Calculated properties

* orthorhombic UCm2N4 (Pbam): r2SCAN U 6d electron count per atom (filled states) 1.9, band center ε_6d − E_VBM of occupied U states -3.07 eV, U 5f electron count per atom (filled states) 2.6, band center ε_5f − E_VBM of occupied U states -1.48 eV, Cm 6d orbital occupancy per atom 1.5, occupied Cm 6d band center relative to the VBM -2.55 eV